| crystal | space group | system | method | result |
|---|---|---|---|---|
| ordered Ga0.8Al0.2P | Cm, monoclinic | +1% biaxial strain in the (001) plane | DFT-PBEsol | hole effective mass (harmonic mean over directions) 0.212 m_0 |
| CuAu-ordered GaAs0.5Sb0.5 | - | - | MACE-MPA-0 (machine-learned potential) | GH 27.45 GPa; modulus of elasticity (Hill average) 69.80 GPa; C11 92.53 GPa; C12 17.76 GPa; C13 40.24 GPa; C33 76.63 GPa |